First-principles data

Compound & Case & Method & Remark & Result \\
\hline
α-cristobalite SiO2(101) with 4.9 single silanols per nm² & band of the La-O stretch of O bonded to Hf and La (mixed with the skeletal bend at Hf bonded to three N and O; 2 modes per cell) at the reacting site after the step La-O-H* + Hf(NMe2)4 → La-O-Hf(NMe2)3* + HNMe2 (earlier: LaCp3 binds at O-H and loses Cp as CpH, then H2O replaces the grafted group's Cp with OH, releasing CpH (twice)), 1.6 nm² cell & rev-vdW-DF2 & such values missed their lab check in r2SCAN+rVV10; other bonds also changed, which the equation doesn't show; the product may have lower forms; less sure, as it couples to atoms that were held & harmonic wavenumber (intensity-weighted mean) 433 cm-1 \\
bare Mo(110) & band of the rock of CH3 bonded to three Mo (mixed with the torsion of CH3 bonded to three Mo; the lower in wavenumber of 2 such; one mode per cell) at the reacting site after the step AlMe3 → AlMe2* + Me*, 1.1 nm² cell & rev-vdW-DF2 & such values missed their lab check in r2SCAN+rVV10; the product may have lower forms & harmonic wavenumber 452 cm-1 \\
β-Si$_3$N$_4$(0001) surface terminated with 6.0 NH$_2$ and 6.0 NH per nm² & band of the umbrella of CH3 bonded to C (one mode per cell) at the reacting site after the step N-H* + Ru(EtCp)(dmpd) → N-Ru(EtCp)* + Hdmpd (dmpd = 2,4-dimethylpentadienyl), 1.5 nm² cell & PBEsol & such values missed their lab check in r2SCAN+rVV10; the product may have lower forms & harmonic wavenumber 1330 cm-1 \\
hafnon (hafnium silicate) & La$_\text{Hf}$–N$_\text{O}$ center, charge 0, Cs symmetry, local vibrational mode: the only one, mainly a stretch of Si-N, in a phonon gap & HSE06 at r2SCAN's lattice & its lab check passed, but had no case like this & harmonic wavenumber 814 cm-1 \\